First-principles data

According to DFT (PBEsol), neutral cobalt on the zinc site (site 1 of 3) in gamma-Zn₁₁Co₂ (26-atom host supercell) has a mean outward relaxation of the nearest neighbours around the defect of -0.059 Å and a greatest distance moved by any host atom of 0.137 Å.
According to r2SCAN+rVV10, a neutral cadmium monovacancy in CdH₂O₂ in No. 164 (30-atom host supercell) has a mean outward relaxation of the nearest neighbours around the defect of 0.222 Å and a greatest distance moved by any host atom of 0.588 Å.
According to DFT (PBE), neutral phosphorus on the nickel site (11-fold site) in dinickel phosphide in No. 157 (27-atom host supercell) has a mean outward relaxation of the nearest neighbours around the defect of 0.037 Å and a greatest distance moved by any host atom of 0.320 Å.
At the DFT (PBEsol) level, a neutral germanium monovacancy in α-germanium monotelluride in No. 160 (-1.5% biaxial strain in the (0001) plane, 32-atom supercell) shows a mean outward relaxation of the nearest neighbours around the defect of -0.010 Å and a greatest distance moved by any host atom of 0.134 Å.
At the DFT (PBE) level, a neutral oxygen monovacancy (site 3 of 6) in cadmium hafnate in No. 8 (30-atom host supercell) shows a mean outward relaxation of the nearest neighbours around the defect of 0.044 Å and a greatest distance moved by any host atom of 1.150 Å.
According to PBE+D3(BJ), a neutral molybdenum monovacancy (site 1 of 2) in Mo₂WNbS₈ in No. 156 (36-atom host supercell) has a mean outward relaxation of the nearest neighbours around the defect of 0.059 Å and a greatest distance moved by any host atom of 0.102 Å.
According to DFT (PBE), a neutral arsenic monovacancy in Al₂AsSb in No. 160 (28-atom host supercell) has a mean outward relaxation of the nearest neighbours around the defect of -0.160 Å and a greatest distance moved by any host atom of 0.965 Å.
According to DFT (PBEsol), a neutral Si vacancy (next to 3 Ge and 1 Si) in GeSi3 in R3m (under +1% of biaxial strain in the (0001) plane ({111} on the underlying cubic axes), 52-atom cell) has a mean outward relaxation of the nearest neighbours around the defect of -0.307 Å and a greatest distance moved by any host atom of 0.331 Å.
According to r2SCAN meta-GGA, a neutral zinc monovacancy (site 1 of 2) in ZnHg₂Te₃ in No. 1 (24-atom host supercell) has a mean outward relaxation of the nearest neighbours around the defect of -0.139 Å and a greatest distance moved by any host atom of 0.250 Å.
According to DFT (PBEsol), neutral aluminum on the gallium site in Al₄GaN₅ in No. 160 (40-atom host supercell) has a mean outward relaxation of the nearest neighbours around the defect of -0.044 Å and a greatest distance moved by any host atom of 0.051 Å.
According to r2SCAN meta-GGA, a neutral tin monovacancy (next to 4 Ge) in SnGe in No. 164 (32-atom host supercell) has a mean outward relaxation of the nearest neighbours around the defect of -0.165 Å and a greatest distance moved by any host atom of 0.483 Å.
According to DFT (PBEsol), a neutral Ga-on-Al antisite in GaAlP2 in R3m (28-atom cell) has a mean outward relaxation of the nearest neighbours around the defect of -0.012 Å and a greatest distance moved by any host atom of 0.019 Å.
According to DFT (PBEsol), a neutral Cu vacancy in stannite Cu2CdSnS4 in I-42m (32-atom cell) has a mean outward relaxation of the nearest neighbours around the defect of -0.058 Å and a greatest distance moved by any host atom of 0.087 Å.
According to DFT (PBE), a neutral oxygen monovacancy (next to 2 Al and 1 Sc) in Al₃ScO₆ in No. 8 (30-atom host supercell) has a mean outward relaxation of the nearest neighbours around the defect of -0.018 Å and a greatest distance moved by any host atom of 0.138 Å.
At the DFT (PBE) level, a neutral platinum monovacancy in NiPtSi in No. 119 (24-atom host supercell) shows a mean outward relaxation of the nearest neighbours around the defect of -0.114 Å and a greatest distance moved by any host atom of 0.115 Å.
At the DFT (PBE) level, a neutral Pd-on-Ni antisite in PdNiSi2 in Pmc21 (32-atom cell) shows a mean outward relaxation of the nearest neighbours around the defect of 0.063 Å and a greatest distance moved by any host atom of 0.112 Å.
At the DFT (PBEsol) level, a neutral Na vacancy in NaFeO2 in C2/m (32-atom cell) shows a mean outward relaxation of the nearest neighbours around the defect of 0.125 Å and a greatest distance moved by any host atom of 0.219 Å.
At the DFT (PBE) level, neutral molybdenum on the lithium site (site 5 of 6) in Li₆GeMoO₈ in No. 3 (32-atom host supercell) shows a mean outward relaxation of the nearest neighbours around the defect of -0.058 Å and a greatest distance moved by any host atom of 0.265 Å.
According to DFT (PBEsol), neutral aluminum on the antimony site (site 2 of 3) in AlGa₃AsSb₃ in No. 160 (32-atom host supercell) has a mean outward relaxation of the nearest neighbours around the defect of -0.102 Å and a greatest distance moved by any host atom of 0.110 Å.
At the DFT (PBEsol) level, neutral boron on the silicon site in LiBSiO₄ in No. 82 (35-atom host supercell) shows a mean outward relaxation of the nearest neighbours around the defect of -0.153 Å and a greatest distance moved by any host atom of 0.158 Å.
At the DFT (PBE) level, a neutral cesium monovacancy in B2 caesium hydride (32-atom host supercell) shows a mean outward relaxation of the nearest neighbours around the defect of 0.142 Å and a greatest distance moved by any host atom of 0.384 Å.
At the DFT (PBEsol) level, a neutral lead monovacancy in PbGe₇ in No. 156 (32-atom host supercell) shows a mean outward relaxation of the nearest neighbours around the defect of -0.659 Å and a greatest distance moved by any host atom of 0.793 Å.
At the r2SCAN meta-GGA level, neutral niobium on the aluminum site in aluminium niobate in No. 60 (48-atom host supercell) shows a mean outward relaxation of the nearest neighbours around the defect of 0.124 Å and a greatest distance moved by any host atom of 0.254 Å.
According to PBE+D3(BJ), a neutral Mo-on-W antisite (next to 4 S and 2 Se) in WMoS2Se2 in Pm (24-atom cell) has a mean outward relaxation of the nearest neighbours around the defect of -0.002 Å and a greatest distance moved by any host atom of 0.006 Å.